Computed values

crystal; case; method; remark; Si–Si distance between the attacked center and the leaving atom [Å]; Si–N_mol distance at the attacked Si [Å]; distance d(N–H) between the molecule's N and the H being transferred [Å]; distance of the transferred hydrogen atom from the leaving silicon atom [Å]
amorphous SiO_x network with stoichiometry x = 1.5 (represented by Si₄₄O₆₆); reaction Si-Si + NH3 → Si-NH2 + H-Si of one molecule with one Si-Si bond, at one 2.42 Å bond picked for a low transition state, with the attacked Si bonded to 2 O and 2 Si, and the leaving Si to 2 O and 2 Si at angles of 101°, 105° and 125° to the bond, with the molecule beside it, before it reacts; r²SCAN+rVV10; "the glass is a bond-switching model; other bonds change too"; 2.44; 3.04; 1.02; 2.61